Calculated properties

At the r²SCAN level, Sr2Cu6P5 in I4/mmm shows an elongation of the equilibrium shape of 1, a flatness of the equilibrium shape of 1.49, a share of the equilibrium shape on its main form of face of 82 %, a mean surface energy of the equilibrium shape of 0.62 J/m², a formation energy of a 5 nm particle of -0.445 eV per atom and a sphericity of the equilibrium shape of 0.87. At the r²SCAN level, Hf2NbGe2 in P4/mbm shows an elongation of the equilibrium shape of 1, a flatness of the equilibrium shape of 1, a mean surface energy of the equilibrium shape of 2.04 J/m², a formation energy of a 5 nm particle of -0.460 eV per atom and a sphericity of the equilibrium shape of 0.96. According to r2SCAN+rVV10, PbGe3 in P-4m2 (remark: with most of the surface rearranged) has an elongation of the equilibrium shape of 1, a flatness of the equilibrium shape of 1.06, a share of the equilibrium shape on its main form of face of 52 %, a mean surface energy of the equilibrium shape of 0.72 J/m², a formation energy of a 5 nm particle of 0.340 eV per atom and a sphericity of the equilibrium shape of 0.95. At the r²SCAN level, CaNi2Ge2 in I4/mmm shows an elongation of the equilibrium shape of 1, a flatness of the equilibrium shape of 1.32, a mean surface energy of the equilibrium shape of 1.14 J/m², a formation energy of a 5 nm particle of -0.407 eV per atom and a sphericity of the equilibrium shape of 0.92.